According to r²SCAN+rVV10, the reaction O-H* + RuCp2 → O-Ru(C5H5)* + CpH (RuCp2 = bis(cyclopentadienyl)ruthenium) on methylated amorphous SiO2 with 2.8 Si-CH3/nm² and 1.4 OH/nm² (model of SiOCH) (1.45 nm² surface unit cell) (remark: one patch of a glass that a learned potential made; the slab may have a lower form) has a partial charge of the reacting O atom at the transition state from Bader analysis of -1.45 e, a partial charge of the reacting H atom at the transition state from Bader analysis of 0.42 e and a partial charge of the reacting Ru atom at the transition state from Bader analysis of 0.81 e.